1. β-Ga2O3 (C2/m), (Li_Ga–Li_Ga) defect complex, charge -1, spin 1/2, on the Ga site with 4 O at a mean 1.84 Å and the Ga site with 4 O at a mean 1.84 Å, about C2 symmetry, nucleus: Li with 4 O at 1.87 to 2.10 Å, part of the defect, 1.91 Å from the atom with the most spin, mean of 2 alike: HSE06 (remark: the sign means little, as η is near 1) CQ(⁷Li) -0.24 MHz, ηQ 0.92